crystal; case; theory; remark; result
OH-terminated amorphous SiO2 (4.1 OH nm⁻²); "reaction Ru(acac)2(CO)2 → Ru(acac)2(CO)* + CO (Ru(acac)2(CO)2 = bis(acetylacetonato)dicarbonylruthenium) at a full inhibitor layer of acetic acid (bound by AcOH + OH* → C2H3O2* + H2O; 3.4 per nm²), less one molecule per cell,, 1.45 nm² surface unit cell"; optB88-vdW//r²SCAN+rVV10; "not checked against measurements; one patch of a glass that a learned potential made; the slab has a lower form"; "transition-state energy (relative to the separated reactants) 0.82 eV; activation barrier (from the adsorbed state) 2.10 eV; shift of the transition-state energy by the inhibitor (inhibited less uninhibited surface, each at its best site) 0.35 eV; reaction energy (from the separated reactants to the adsorbed products) 0.18 eV; reaction energy (from the separated reactants to the separated products) 0.52 eV"
clean W(110); "reaction [C6H5N]H* + HfCp2Cl2 → [C6H5N]Hf(C5H5)2Cl* + HCl (HfCp2Cl2 = dichlorobis(cyclopentadienyl)hafnium) at a full inhibitor layer of aniline (bound by aniline → C6H6N* + ½ H2; 2.0 per nm²), 1.48 nm² surface unit cell"; optB88-vdW//r²SCAN+rVV10; "not checked against measurements; from a constrained structure, not a true saddle"; "transition-state energy (relative to the separated reactants) -0.03 eV; activation barrier (from the adsorbed state) 1.06 eV"
amorphous Si3N4 film surface with NH2 and NH site densities of 4.3 and 4.3 nm⁻², respectively; "reaction [C2H4S2]H* + MoO2Cl2 → [C2H4S2]MoO2Cl* + HCl at a full inhibitor layer of 1,2-ethanedithiol (bound by ethanedithiol + NH2* → C2H5S2* + NH3; 3.4 per nm²), 1.16 nm² surface unit cell"; rev-vdW-DF2//r²SCAN+rVV10; "not checked against measurements; its edge-sharing tetrahedra may be unusually reactive; one patch of a glass that a learned potential made; the reference layer relaxed to a lower form; the slab has a lower form"; "transition-state energy (relative to the separated reactants) 0.29 eV; activation barrier (from the adsorbed state) 0.83 eV; reaction energy (from the separated reactants to the adsorbed products) -0.31 eV; reaction energy (from the separated reactants to the separated products) 0.01 eV"
clean Ru(0001); "reaction Hf(NMe2)4 → Hf(NMe2)3* + NMe2* (Hf(NMe2)4 = tetrakis(dimethylamido)hafnium) at a full inhibitor layer of hexanethiol (bound by HexSH → C6H13S* + ½ H2; 5.7 per nm²), less one molecule per cell,, 1.57 nm² surface unit cell"; optB88-vdW//r²SCAN+rVV10; "not checked against measurements; a structure isn't fully relaxed; from a constrained structure, not a true saddle"; "transition-state energy (relative to the separated reactants) 5.66 eV; activation barrier (from the adsorbed state) 6.63 eV; shift of the transition-state energy by the inhibitor (inhibited less uninhibited surface, each at its best site) 8.22 eV"